DFT results

formula, symmetry, theory, result
Pd5Ni3Se2, No. 1, r2SCAN, shear modulus 27 GPa; Young's modulus 77 GPa
Bi2Pb2Pd5CoSe4, No. 5, r2SCAN, bulk modulus 58 GPa